Calculated properties

r2SCAN gives CoPt5 (space group P4/mmm) a Co-projected spin moment magnitude from a calculation with spin-orbit coupling of 2.24 Bohr magnetons and a net spin magnetic moment including spin–orbit interaction of 3.50 μB per formula unit.